Calculated properties

- W deposition on an W(110) substrate by thermal ALD with sequential exposures to WOF4 and then (CH3)2NNH2, doses: 10 Pa for 2 s then 100 Pa for 10 s, with 5 s purges: a mean-field microkinetic model on optB88-vdW//rev-vdW-DF2 (worse than guessing on published processes) (remark: this model missed its lab check; saturation is unsure, as dense layers rebuild the surface; self-limited growth, with solid C favoured) net W atom uptake per ALD cycle at 400 °C 0.45 atoms/nm²